DFT results

Compound & Space group & Functional & Remark & Result \\
\hline
URb$_2$Sb$_3$O$_{12}$ & R$\bar{3}$m & HSE & - & calculated band gap 0.1 eV \\
Ni$_6$SiAs & P4/mmm & r²SCAN & - & formation energy -0.3 eV/atom \\
La5Zn2Sb & I4/mcm & r²SCAN & - & field gradient Vzz (Zn) -3.25 ×10²¹ V/m²; field gradient's asymmetry (Zn) 0.70; quadrupole coupling size (Zn) 9.60 MHz; highest NQR line (Zn) 2.67 MHz; field gradient Vzz (Sb) -14.0 ×10²¹ V/m²; field gradient's asymmetry (Sb) 0.00 \\
Na2ZrGeO5 & P21/c & r²SCAN & - & electron effective mass 0.52 m_e \\
C$_{16}$H$_{10}$ClNO$_2$ & P$\bar{1}$ & r2SCAN+rVV10 & - & nearest neighbours (H–N) 1.03 Å; nearest neighbours (C–H) 1.08 Å; nearest neighbours (C–O) 1.22 Å; nearest neighbours (C–C) 1.34 Å; nearest neighbours (C–Cl) 1.73 Å \\
Mn2F7 & P-1 & r2SCAN+U+rVV10 & - & electron mass (at 11° from [111]) 37 m_e \\
Hf$_4$C$_3$As & P6$_3$/mmc & r²SCAN & - & mean interband ε2 from 800 to 2500 nm 22 \\
Sn$_4$La$_3$ & Cmcm & r²SCAN & - & resistivity times mean free path along worst axis 60.0 ×10⁻¹⁶ Ω m² \\
RhAgSe$_2$ & R$\bar{3}$m & r²SCAN & - & bulk modulus 81 GPa \\
Sr2SnSbAs & P21/m & r2SCAN+rVV10 shifted to the HSE06 gap & - & calculated onset above band gap 0.47 eV; onset of direct absorption at 10 per μm 2.01 eV; direct absorption at 589 nm 16 per μm; efficiency of an ideal solar cell 0.5 μm thick by direct absorption 15.9 % \\
AgYSe$_2$ & Cm & r²SCAN & - & electron mass (at 2° from the normal to the bc plane) 0.19 m_e; electron mass (across that direction) 0.31 m_e \\
InTeSe & P2$_1$/c & r2SCAN+rVV10 & - & elastic constant (C46) 4.7 GPa \\
GaRu$_5$Ge$_4$ & P4/mmm & r²SCAN & - & volume 14 Å³/atom \\
Dy3BeCrS7 & P63 & r²SCAN & - & elastic constant (C11) 111 GPa; elastic constant (C12) 27.2 GPa; elastic constant (C13) 40.6 GPa; elastic constant (C33) 128 GPa; elastic constant (C44) 46.7 GPa \\
Fr$_2$NaCmF$_6$ & Fm$\bar{3}$m & r²SCAN & - & distance to the next valence band of its spin 0.00 eV; distance to the valence top of the other spin 2.47 eV \\
SnTl$_4$S$_3$ & P4/ncc & HSE & - & calculated least direct gap 0.88 eV; calculated band gap with spin-orbit coupling 0.67 eV; calculated least direct gap with spin-orbit coupling 0.75 eV \\
USbSe$_4$ & C2/m & r2SCAN+rVV10 & - & electron mass (along b) 3.2 m_e; electron mass (at 24° from the normal to the ab plane) 5.5 m_e; electron mass (at 5° from [10−1]) 24 m_e \\
Sn$_2$AlHf$_5$ & I4/mcm & r²SCAN & - & states at the Fermi level per eV per atom of its element (Hf 5d) 1.14; states at the Fermi level per eV per atom of its element (Al 3p) 0.15; states at the Fermi level per eV per atom of its element (Sn 5s) 0.013; states at the Fermi level per eV per atom of its element (Sn 5p) 0.14 \\
Mg$_2$Si & P4/nmm & r²SCAN & - & permittivity at 633 nm (ε1) 29; permittivity at 633 nm (ε2) 19 \\
Fe$_3$Sc$_2$Si & Amm2 & r²SCAN & - & site moments (Si) -0.03 μB \\
PuBi$_2$O$_4$Cl & P4/mmm & r²SCAN & - & magnetisation 0.40 T; spin polarisation at Fermi level 82 % \\
double perovskite FeSr$_2$SbO$_6$ & P2$_1$/c & r2SCAN+U & - & electron density of states mass 2.1 m_e; effective density of conduction states at 300 K 7.5e+19 per cm³; distance to the next conduction band of its spin 0.00 eV; hole mass 0.97 m_e; hole density of states mass 2.2 m_e; effective density of valence states at 300 K 8.3e+19 per cm³ \\
Pb$_2$NaCs$_3$F$_9$ & P$\bar{3}$m1 & r²SCAN & - & volume 20 Å³/atom \\
PaLi$_3$Ge$_2$Se$_6$ & C2/m & r²SCAN & - & electron density of states mass 17 m_e; effective density of conduction states at 300 K 1.7e+21 per cm³; distance to the next conduction band 0.05 eV; hole mass 0.54 m_e; hole density of states mass 1.2 m_e; effective density of valence states at 300 K 3.3e+19 per cm³ \\
γ-BaAlF5 & P21 & r²SCAN & - & elastic constant (C11) 122 GPa; elastic constant (C12) 48.5 GPa; elastic constant (C13) 49.9 GPa; elastic constant (C22) 63.8 GPa; elastic constant (C23) 41.3 GPa; elastic constant (C33) 111 GPa \\
Au$_7$PdSr$_2$ & P$\bar{4}$m2 & r²SCAN & - & interband ε2 (3 eV) 8.9; interband ε2 (5 eV) 5.9 \\
SnAlLa$_4$O & Cmcm & r²SCAN & - & mean Bader charge (La) 1.29 e; mean Bader charge (Al) -1.75 e; mean Bader charge (Sn) -1.98 e; mean Bader charge (O) -1.44 e \\
BaAcInS4 & P21/m & r2SCAN+rVV10 & - & mean Bader basin volume (Ba) 27.4 Å³; mean Bader basin volume (In) 17.2 Å³; mean Bader basin volume (Ac) 24.7 Å³; mean Bader basin volume (S) 32.1 Å³ \\
Cs$_2$LiCrC$_6$N$_6$ & P2$_1$/c & r²SCAN & - & Neel temperature 2.1 K; mean field temperature 3.2 K; Curie Weiss temperature -6.2 K; magnon bandwidth 0.81 meV; fastest magnon speed 0.66 km/s; slowest magnon speed 0.27 km/s \\
C$_6$H$_6$NNaO$_3$S & P2$_1$/c & r2SCAN+rVV10 & - & calculated least direct gap 3.51 eV \\
AuCuYSi$_2$ & I$\bar{4}$m2 & r²SCAN & metallic, and in good metals electrons carry most of the heat & electronic thermal conductivity by Wiedemann Franz at 300 K 58 W/(m K); bulk over shear modulus 1.89; longitudinal sound speed 5.21 km/s; transverse sound speed 2.90 km/s; mean sound speed 3.23 km/s; Debye temperature 375 K; minimum lattice thermal conductivity 0.93 W/(m K) \\
Y3Cu2Al7 & R-3m & r²SCAN & - & unscreened plasma energy of free electrons 3.82 eV; least unscreened plasma energy over polarisations 3.49 eV; lowest plasmon 14.76 eV; sunlight absorbed by an opaque piece 41 %; daylight through a 10 nm film 15 %; width of hyperbolic range 0.00 eV \\